DFT results

| formula | system | method | remark | result |
|---|---|---|---|---|
| reaction C₂H₅* + O* → CH₃CH* + OH* on the Ru(10-15) surface | - | optB88-vdW//rev-vdW-DF2 | not checked against measurements | reaction energy with each species adsorbed separately 0.12 eV |
| reaction CH₂C(C)O* + O* → CHC(C)O* + OH* on the Mo(111) surface | - | optB88-vdW//rev-vdW-DF2 | not checked against measurements | reaction energy with each species adsorbed separately 0.60 eV |
| amorphous SiO₂ with 4.1 OH per 100 Å² of surface | reaction O-H* + Hf(NEtMe)4 → O-Hf(NEtMe)3* + HNEtMe (Hf(NEtMe)4 = tetrakis(ethylmethylamido)hafnium) at a full inhibitor layer of acetic acid (bound by AcOH + OH* → C2H3O2* + H2O; 3.4 per nm²), less one molecule per cell,, 1.45 nm² cell | r²SCAN+rVV10 | not checked against measurements; one patch of a glass that a learned potential made; the slab has a lower form | ΔE, separated reactants → adsorbed products -2.20 eV |
| NH(a) → H(a) + N(a) dissociation step on the Al-terminated (001) facet of θ-CuAl₂ | - | r²SCAN+rVV10//rev-vdW-DF2 | not checked against measurements | reaction energy with each species adsorbed separately 0.74 eV |
| conversion of AlF* + H* to Al* + HF* over the iridium (111) surface | - | RPBE//rev-vdW-DF2 | this method puts whole depositions too far uphill | reaction energy with each species adsorbed separately 2.39 eV |
| Si(111) whose top-layer Si atoms each carry one H | etch step (*Si)3SiH + Cl2(g) → (*Si)2SiHCl + *SiCl (Cl2 breaking the Si-Si back bond), 1.15 nm² cell | RPBE//r²SCAN+rVV10 | not checked against measurements; a ligand bridges two atoms, which the equation doesn't show; other bonds change too | product energy with respect to the separated reactants 0.06 eV |
| the reaction HCl* → Cl* + H* on Rh(111) precovered with 7.0 Cl per nm² | 1.01 nm² cell | rev-vdW-DF2 | not checked against measurements | reaction energy with each species adsorbed separately -0.31 eV |
| decomposition of surface-bound WHO₂Cl to surface-bound WO₂Cl and hydrogen adatom on W(110) | - | RPBE//rev-vdW-DF2 | this method puts whole depositions too far uphill | reaction energy with each species adsorbed separately -0.57 eV |
| amorphous Si₃N₄ surface with 4.3 NH₂ nm⁻² and 4.3 NH nm⁻² | reaction N-H* + BCl3 → N-BCl2* + HCl, 1.16 nm² cell | ωB97M-V//r²SCAN+rVV10 with a CCSD(T) cluster correction | not checked against measurements; its edge-sharing tetrahedra may be unusually reactive; one patch of a glass that a learned potential made; the adsorbed by-product has given its proton to another atom; the slab has a lower form | ΔE, separated reactants → adsorbed products -1.38 eV; reaction energy for desorption of the gaseous product 0.71 eV |
| Si₀.₅Ge₀.₅(100)-(2×1) with one Cl per dimer atom | etch step (*Ge)2GeCl2 → the surface without it + GeCl2(g) (GeCl2 leaving; once the site has reacted with 1 Cl2), at a site where one Ge atom starts bonded to Cl at 2.14, Cl at 2.25, Ge at 2.43, Ge at 2.53 Å, 1.22 nm² cell | HSE06-D3(BJ)//r²SCAN+rVV10 with a ωB97M-V cluster correction | r2SCAN+rVV10 missed its lab check on desorption; includes the strain of a crowded layer; one random arrangement of the alloy | reaction energy including product desorption 0.96 eV; desorption energy of the gaseous reaction product 0.38 eV |